RPBE run on Li8Se3O [Pm-3m] (remark: doubtful: it includes the strain energy of another functional's geometry) finished: energy of mixing ΔE_mix (reference states: Li2O and Li2Se, both in space group Fm-3m) = 112.1 meV/atom